Crystal  Symmetry  Method  Volume [Å³/atom]
monoclinic CuAg₂InP₂O₈  C2/m, monoclinic  r2SCAN  12.2
monoclinic Ba₂Sr₃SnS₆  C2, monoclinic  r2SCAN  29.2
tetragonal LaRhGa  P4/nmm, tetragonal  r²SCAN+D3(BJ)+SOC  22.0
monoclinic Ca₂Zr₃O₈  C2/m, monoclinic  PBEsol  14.1
MnPdCoNi5  Amm2  PET-OMat-S (machine-learned potential)  11.7
hexagonal Sc₆MoAs₂  P6̄2m, hexagonal  PBEsol  20.0
Nb2Mo2CN3  P2/m  r2SCAN  10.4
monoclinic Pt₄Au  C2/m, monoclinic  EAM (force field)  15.5